DFT results

| Formula | Functional | Remark | Thermodynamic energy threshold E_thr at 0 K [eV] |
|---|---|---|---|
| Br⁻ production by DEA to gas-phase MoO₂ClBr with MoO₂Cl as the neutral fragment | B2GP-PLYP-D3(BJ)//ωB97X-D3(BJ) | not checked against measurements | 0.57 |